First-principles data

DFT (r2SCAN) gives lithium titanium osmium oxide (Li2TiOsO6) (R3, rhombohedral) a heat of formation of -2.13 eV atom⁻¹.
r2SCAN+rVV10 predicts that Na3Tb2YTe6 (C2/m) has a heat of formation of -1.58 eV atom⁻¹.